Computed values

NH$_{2}$(ads) on diamond(111) with one C–H bond per topmost C atom, undissociated, 1.14 molecules/nm² / r2SCAN+rVV10 (remark: at best metastable, as a reacted form is lower in r2SCAN+rVV10) / shortest nonbonded N···H distance between adsorbate N and surface H 2.08 Å / largest change in N-H bond length on adsorption 0.001 Å